DFT results

Crystal, Symmetry, Case, experimental value, Functional, Result
zirconium tin sulfide ZrSn₃S₈, "R3̄m, rhombohedral", -, -, DFT-PBE, a 7.470 Å; cell parameter along the c axis 18.25 Å; mass density 3.977 g/cc; average nearest-neighbor distance ⟨dNN⟩ 2.600 Å
CuAl2-type NiZr₂, -, -1.6% (001) biaxial strain, "unstrained NiZr2 (CuAl2 (C16) type, I4/mcm): a = 6.483, c = 5.267 Å (298 K); unstrained NiZr2 (I4/mcm): density 7.234 g/cm³ (single crystal, 293 K)", DFT-PBE, a 6.398 Å; cell parameter along the c axis 5.339 Å; mass density 7.329 g/cc; average nearest-neighbor distance ⟨dNN⟩ 2.716 Å; shortest bond length from Ni to its first coordination sphere 2.669 Å; maximum distance from Ni to its first-shell neighbors 2.739 Å